First-principles data

formula, symmetry, system, functional, remark, result
HZO, #7, "complex of a substitutional Si impurity at the Hf site and a substitutional F impurity at the O site (Si(Hf)–F(O)), polar orthorhombic phase, Hf and Zr in alternate (001) planes, charge 0, spin 1/2, on the O site with 2 Hf and 1 Zr at a mean 2.11 Å, about C1 symmetry, nucleus: F with 1 Hf at 2.07 Å and 1 Zr at 2.19 Å, part of the defect, 2.64 Å from the atom with the most spin", DD-PBE0 on HSE06 geometries, this charge is never the stable one, isotropic ¹⁹F hyperfine coupling constant 233 MHz; anisotropic ¹⁹F hyperfine constant b (A∥ = a + 2b) 28.3 MHz; local spin population from Voronoi analysis 0.039 electrons
rutile SnO2, P42/mnm, "F on O's site next to In on Sn's site, charge +1, spin 1/2, about Cs symmetry, nucleus: F with 2 Sn at 2.16 to 2.17 Å and 1 In at 2.32 Å, part of the defect, 3.33 Å from the atom with the most spin", HSE06, in a test radical the isotropic part was over 25% off the all-electron value, isotropic ¹⁹F hyperfine coupling constant -3.51 MHz; anisotropic ¹⁹F hyperfine constant b (A∥ = a + 2b) 1.15 MHz
monoclinic hafnium oxide, #14, "complex of a substitutional La impurity at the Hf site and a substitutional F impurity at the O site (La(Hf)–F(O)), charge -1, spin 1/2, on the O site with 3 Hf at a mean 2.08 Å, about C1 symmetry, nucleus: F with 2 Hf at 2.12 to 2.20 Å, 1 La at 2.34 Å and 1 O at 2.42 Å, part of the defect, 2.12 Å from the atom with the most spin", DD-PBE0 on HSE06 geometries, this charge is never the stable one, isotropic ¹⁹F hyperfine coupling constant 13.3 MHz; anisotropic ¹⁹F hyperfine constant b (A∥ = a + 2b) 6.24 MHz; local spin population from Voronoi analysis 0.011 electrons
beta-gallium oxide, -, "complex of a substitutional Li impurity at the Ga site and a substitutional F impurity at the O site (Li(Ga)–F(O)), charge +2, spin 3/2, on the Ga site with 4 O at a mean 1.84 Å and the O site with 4 Ga at a mean 2.01 Å, about Cs symmetry, nucleus: F with 1 Li at 1.79 Å and 1 Ga at 2.10 Å, part of the defect, 3.24 Å from the atom with the most spin", HSE06, the ground state is unsure; in a test radical the isotropic part was over 25% off the all-electron value, isotropic ¹⁹F hyperfine coupling constant -4.50 MHz; anisotropic ¹⁹F hyperfine constant b (A∥ = a + 2b) 1.95 MHz
hexagonal lanthanum oxide, -, "complex of a substitutional Ge impurity at the La site and a substitutional F impurity at the O site (Ge(La)–F(O)), charge +1, spin 1/2, on the O site with 6 La at a mean 2.73 Å, about Cs symmetry, nucleus: F with 5 La at 2.54 to 2.91 Å, part of the defect, 3.3 Å from the atom with the most spin", DD-PBE0 on HSE06 geometries, this charge is never the stable one, isotropic ¹⁹F hyperfine coupling constant 36.1 MHz; anisotropic ¹⁹F hyperfine constant b (A∥ = a + 2b) 6.42 MHz; local spin population from Voronoi analysis 0.016 electrons
tetragonal SrTiO3, I4/mcm, "Al on Ti's site next to F on O's site, charge +1, spin 1/2, on the O site with 4 Sr and 2 Ti at a mean 2.49 Å, about C1 symmetry, nucleus: F with 1 Al at 2.00 Å, 1 Ti at 2.20 Å and 2 Sr at 2.64 to 2.72 Å, part of the defect, 2.64 Å from the atom with the most spin", PBEsol on HSE06 geometries, some of the distortion may be the host's own; in a test radical the isotropic part was over 25% off the all-electron value, isotropic ¹⁹F hyperfine coupling constant -13.4 MHz; anisotropic ¹⁹F hyperfine constant b (A∥ = a + 2b) 0.99 MHz
monoclinic zirconia, #14, "complex of a substitutional Sr impurity at the Zr site and a substitutional F impurity at the O site (Sr(Zr)–F(O)), charge 0, spin 1/2, on the O site with 3 Zr at a mean 2.09 Å, about C1 symmetry, nucleus: F with 2 Zr at 2.09 to 2.23 Å and 1 Sr at 2.30 Å, part of the defect, 3.1 Å from the atom with the most spin", DD-PBE0 on HSE06 geometries, this charge is never the stable one, isotropic ¹⁹F hyperfine coupling constant -0.76 MHz; anisotropic ¹⁹F hyperfine constant b (A∥ = a + 2b) 1.73 MHz; local spin population from Voronoi analysis 0.000 electrons
cubic yttrium oxide, #206, "complex of a substitutional F impurity at the O site and a substitutional F impurity at the O site (F(O)–F(O)), charge -1, spin 1/2, about C1 symmetry, nucleus: F with 4 Y at 2.34 to 2.49 Å and 1 F at 2.49 Å, part of the defect, 2.34 Å from the atom with the most spin", r2SCAN on HSE06 geometries, in a test radical the isotropic part was over 25% off the all-electron value, isotropic ¹⁹F hyperfine coupling constant 2.67 MHz; anisotropic ¹⁹F hyperfine constant b (A∥ = a + 2b) 1.83 MHz
wurtzite GaN, P63mc, "F on N's site next to F on N's site, charge +1, spin 1/2, about C1 symmetry, nucleus: F with 2 Ga at 1.94 to 2.02 Å and 1 F at 2.22 Å, part of the defect, 4.18 Å from the atom with the most spin", r2SCAN on HSE06 geometries, "this charge is never the stable one; rough, as it's sensitive to the k-mesh; in a test radical the isotropic part was over 25% off the all-electron value", isotropic ¹⁹F hyperfine coupling constant 5.05 MHz; anisotropic ¹⁹F hyperfine constant b (A∥ = a + 2b) 0.80 MHz
4H-silicon carbide, #186, "complex of a F interstitial and a substitutional Sc impurity at the Si site (F(i)–Sc(Si)), 4H polytype, charge -1, spin 1/2, on the quasi-cubic site of Si, about C1 symmetry, nucleus: F with 3 Si at 1.88 to 2.14 Å and 1 Sc at 2.11 Å, part of the defect, 2.21 Å from the atom with the most spin", HSE06, this charge is never the stable one; in a test radical the isotropic part was over 25% off the all-electron value, isotropic ¹⁹F hyperfine coupling constant 45.0 MHz; anisotropic ¹⁹F hyperfine constant b (A∥ = a + 2b) 39.1 MHz
θ-alumina, -, "complex of a H interstitial and a substitutional F impurity at the O site (H(i)–F(O)), charge +1, spin 1/2, on the O site with 3 Al at a mean 1.83 Å, about C1 symmetry, nucleus: F with 3 Al at 1.86 to 2.13 Å, part of the defect, 2.19 Å from the atom with the most spin", PBEsol on HSE06 geometries, this charge is never the stable one; in a test radical the isotropic part was over 25% off the all-electron value, isotropic ¹⁹F hyperfine coupling constant 380 MHz; anisotropic ¹⁹F hyperfine constant b (A∥ = a + 2b) 46.4 MHz